crystal  space group  functional  remark  top optical phonon [cm-1]
AuSb2Sn  Cmmm, no. 65  r2SCAN meta-GGA  without LO-TO splitting  130